Simulation summary

Calculations on CaSbF5 (Cc) with r²SCAN yield a piezoelectric stress coefficient e33 maximized over crystal orientation of 0.37 C m⁻², a hydrostatic charge coefficient dh (absolute value) of 16.9 pC/N, a highest thickness coupling coefficient k_t² of 12.3 %, a maximum effective transverse piezoelectric coefficient e31,f of 0.52 C m⁻² and a maximum energy harvesting figure of merit of 3.0 GPa.
With r2SCAN+rVV10, we obtain for Cr4GeTe8 (F-43m) an average on-site IFC (Cr) of 129 N/m, an average on-site IFC (Ge) of 120 N/m and an average on-site IFC (Te) of 99 N/m.
Calculations on BaAl2S4 (P4/nbm) (300 K) with r2SCAN+rVV10 yield a cubic anharmonic force as a percentage of the harmonic force at classical thermal displacements of 16, a 4ph percentage of the scattering rate of heat-carrying modes of 9 and a coherences' conductivity κC as a percentage of total lattice thermal conductivity of 2.
With r2SCAN with spin–orbit coupling, we obtain for holes in CdGa4P4S (R3m) a highest power factor normalised by the relaxation time at 600 K with a Seebeck coefficient of magnitude no less than 100 microvolts per K of 18 ×10¹⁰ W/(m K² s).
Calculations on GeRuSe (Pmn21) with HSE06 with spin–orbit coupling yield an intrinsic Seebeck coefficient at 600 K of -13 uV/K and an intrinsic Seebeck coefficient at 900 K of -42 uV/K.
With r²SCAN, we obtain for AgSnO(AsO4) (C2/c) a constant-volume specific heat capacity at 298 K of 0.397 J/g·K.
Calculations on Zr2Mo2C3 (C2/m) with r²SCAN yield a temperature coefficient of resistivity at 300 K of 0.43 % per K, a specific electrical resistance at 77 K of 3.3 uOhm cm, a 8 nm wire resistivity at 300 K along the best of three axes of 49 uOhm cm, a current-weighted electron mean free path at 300 K of 5.2 nm, a Drude scattering time τ at 300 K of 9.6 fs and an electronic heat conductivity λe at 300 K by the Wiedemann–Franz–Lorenz law of 23 W m⁻¹ K⁻¹.
With r²SCAN, we obtain for La2GaN3 (C2/c) (at 300 K) a frequency at which the normalised accumulated lattice thermal conductivity for 100 nm crystallites reaches 50% of 63 1/cm and a frequency at which the normalised accumulated lattice thermal conductivity for 100 nm crystallites reaches 90% of 269 1/cm.